Calculated properties

Q: What does r2SCAN+rVV10 give for LaTbNBr₃ (space group C2/m) (remark: 4f levels left out)?
A: The energy above the hull (EAH) is 32 meV atom⁻¹ and the density ρ is 5.57 g/cm3.

Task: estimate the r2SCAN+rVV10 shifted to the HSE06 gap result for Cs₃SbS₄·H₂O (space group P2₁/c).
Answer: refractive index at 589 nm at 55° to the c axis 1.99, refractive index for 589 nm light polarised parallel to the b-axis 1.99 and real part of the refractive index at 589 nm with the electric field 18° off the a axis 2.01

Q: What does r2SCAN+rVV10 give for AgScP₂Se₆ (space group P-31c)?
A: The bulk/shear modulus ratio is 1.82, the P-wave velocity VP is 3.23 km s⁻¹, the transverse speed of sound is 1.82 km s⁻¹, the mean sound velocity vm is 2.02 km s⁻¹, the Debye temperature is 208 K and the minimum lattice thermal conductivity is 0.46 W m⁻¹ K⁻¹.

Q: What does DFT-HSE06 give for Sr₃Y₂O₆ (space group I4/mmm)?
A: The calculated band gap is 4.08 eV.